| compound | system | functional | remark | Mo 3d5/2 core-level binding energy (CLBE, Fermi-level reference, aligned to one measured peak) [eV] | Mo 3d5/2 chemical shift referenced to the substrate's own Mo 3d5/2 line [eV] |
|---|---|---|---|---|---|
| uncovered (110) face of molybdenum | surface Mo atom (bonded to 2 H and 10 Mo, and to Si of the adsorbate; 0.1 Å above the adsorbate-free surface's top heavy atom) beside reacted trisilylamine (split into H7NSi3 (on Mo) and 2 × H (on Mo)), adsorbate coverage of 0.89 per nm² | RPBE ΔSCF on r2SCAN+rVV10 geometries | its lab check passed, but had no case like this; other products may be lower | 227.77 | -0.12 |